Simulation summary

According to hybrid DFT (HSE06), the vacancy-Se pair (V_Si–Se_Si) in Si (charge -1, spin 1/2, about Cs symmetry, nucleus: Se with 3 Si at 2.43 Å, part of the defect, 3.61 Å from the atom with the most spin) (remark: sensitive to the k-mesh) has a N↑ − N↓ in the atom's Voronoi cell of 0.010 electrons, a Np↑ − Np↓ in the atom's PAW sphere of -0.001 electrons and a d contribution to the site's PAW-sphere spin magnetisation of 0.001 electrons.